DFT results

tetragonal Ca₂MgPd₃Sn₄ (P4̄m2, No. 115) by r2SCAN => formation energy -0.62 eV atom⁻¹
monoclinic C₁₄H₁₁N₃S (C2, No. 5) by r²SCAN+rVV10 => electron density-of-states effective mass 4.0 m_e, effective DOS Nc (T = 300 K) 2e+20 cm^-3, energy separation to the next conduction band 0.02 eV, hole effective mass 38 m_e, density-of-states mass md* for holes 13 m_e, effective DOS Nv (T = 300 K) 1.2e+21 cm^-3
rhombohedral ordered Rb₀.₈Na₀.₂I (R3̄m, No. 166) by r²SCAN + spin-orbit coupling => Eg (r2SCAN+SOC) 4.11 eV
orthorhombic TmWC₂ (Pnma, No. 62) by r2SCAN => shear modulus 130 GPa, elastic modulus 326 GPa, Poisson's ratio 0.26, calculated density 12.4 g/cc, K 224 GPa, A^U 0.06
orthorhombic Ba₂SmInSe₅ (Cmc2₁, No. 36) by r²SCAN+rVV10 => average electron effective mass 0.26 m_e
cubic NaAu₃ZrSe₄ (P4̄3m, No. 215) by r²SCAN+rVV10 => energy separation between the two highest valence bands 0.00 eV
orthorhombic VI₂Br (Amm2, No. 38) by r²SCAN+U+rVV10 => maximum sphere-projected spin moment 1.85 Bohr magnetons
monoclinic La₃RuSn (Pm, No. 6) by r2SCAN => average Bader volume of La 26.6 Å3, average Bader volume of Ru 29.0 Å3, average Bader volume of Sn 44.3 Å3
orthorhombic HfZr₅In₆ (Immm, No. 71) by r2SCAN => Hf–Zr nearest-neighbor distance 3.12 Å, Zr–In nearest-neighbor distance 3.12 Å, Hf–In nearest-neighbor distance 3.13 Å
tetragonal LaScAu₂ (P4/mmm, No. 123) by r2SCAN => average Bader volume of La 22.6 Å3, average Bader volume of Sc 10.9 Å3, average Bader volume of Au 28.3 Å3
tetragonal CaRu₂GeAs (I4mm, No. 107) by r2SCAN (remark: metallic, and in good metals electrons carry most of the heat) => electronic part of the thermal conductivity at 300 K derived from the electrical resistivity via the W–F law 24 W/m·K, ratio of bulk to shear moduli (K/G) 1.86, longitudinal sound velocity vL 5.22 km/s, transverse speed of sound 2.92 km/s, mean sound speed 3.25 km/s, Debye temperature θD 370 K, κph,min 0.90 W/m·K
tetragonal HfV₂ (I4₁22, No. 98) by r2SCAN => ωp 1.57 eV, root-mean-square Fermi velocity 1.15 ×10⁵ m/s, ρλ 26.0 ×10⁻¹⁶ Ω m², lowest Drude plasma frequency 1.14 eV, largest intraband plasma frequency 2.20 eV, resistivity scaling figure of merit ρλ for the best axis 14.1 ×10⁻¹⁶ Ω m²
CoPSe (Pca21) by r2SCAN => ratio of bulk to shear moduli (K/G) 1.19, longitudinal sound velocity vL 6.84 km/s, transverse speed of sound 4.31 km/s, mean sound speed 4.74 km/s, Debye temperature θD 579 K, κph,min 1.4 W/m·K
rhombohedral RbRuCl₆ (R3̄m, No. 166), 99Ru Mössbauer resonance by r²SCAN+rVV10 => isomer shift (IS) at the Ru site relative to Ru metal -0.15 mm/s, eQV_zz(Ru) 0.10 mm/s, main component Vzz of the EFG tensor at Ru 1.24 ×10²¹ V/m², electric field gradient asymmetry η at the ruthenium nucleus 0.00
tetragonal MnNiRhGe (I4̄m2, No. 119) by r2SCAN => average Bader volume of Mn 10.1 Å3, average Bader volume of Ni 11.7 Å3, average Bader volume of Rh 16.2 Å3, average Bader volume of Ge 13.7 Å3
NbCrB4 (P6/mmm) by r2SCAN => partial DOS of Nb 4d states at EF per eV and Nb atom 0.48, partial DOS of Cr 3d states at EF per eV and Cr atom 0.68, partial DOS of B 2p states at EF per eV and B atom 0.070
La2Mg4IrAu (Amm2) by r2SCAN => bulk modulus B 61 GPa
orthorhombic SrMgAu₂Ge (Imm2, No. 44) by r2SCAN => Au–Ge nearest-neighbor distance 2.57 Å, Mg–Au nearest-neighbor distance 2.74 Å, Sr–Au nearest-neighbor distance 3.29 Å
Tl2TeBr2Cl4 (I4/m) by r²SCAN+rVV10 => mean atomic volume 29.4 A^3/atom
tetragonal WRh₄Pt₄ (I4/mmm, No. 139) by r2SCAN => nearest-neighbour spacing d(Pt–Pt) 2.68 Å, W–Rh nearest-neighbor distance 2.71 Å
orthorhombic KNiUSe₃ (Cmcm, No. 63) by r²SCAN+rVV10 => saturation magnetic polarisation Js 0.077 T, spin polarisation at the Fermi level 100 %
orthorhombic Y₂VO₅ (P2₁2₁2₁, No. 19) by r²SCAN+U shifted to the HSE06 gap => E_onset (direct absorption, α = 1/μm) 2.97 eV, theoretical energy difference ΔE (absorption onset minus band gap) 0.25 eV, E_onset (direct absorption, α = 10/μm) 3.18 eV, α_dir(589 nm) 0.00 per μm, ideal solar cell efficiency for a 0.5 μm thick absorber with direct absorption only 4.2 %
Tl2SrMgCl6 (R-3) by r²SCAN+rVV10 => theoretical smallest direct gap including spin–orbit coupling (SOC) 4.32 eV
rhombohedral Tl₂HgPaI₆ (R3, No. 146) by r²SCAN+rVV10 => mean atomic volume 47.3 A^3/atom